First-principles data

Zn at the Σ11 [1-10] symmetric tilt grain boundary with (113) boundary plane in fcc Rh, substitutional (Rh replaced), solute loading 2.78 atoms per nm²; r2SCAN; shortest Zn–Rh interatomic distance 2.52 Å; net atomic charge of the Zn solute from Bader analysis 0.49 e; grain boundary expansion relative to the clean boundary, measured along the boundary normal -0.01 Å